First-principles data

r²SCAN gives Mg₂Rh₃Pt in P4/mmm, no. 123 an enthalpy of formation of -0.4 eV per atom.